{"formula": "BaSrLu2Se6", "sg": "Cm, #8", "xc": "r²SCAN", "static dielectric constant ε_0": 12.6}
{"formula": "Pt3Rh", "sg": "Pm-3m, #221", "case": "lattice fixed to that of Mn3Rh", "xc": "HSE06", "remark": "without LO-TO splitting", "highest-frequency Γ mode without LO–TO splitting [cm⁻¹]": 385}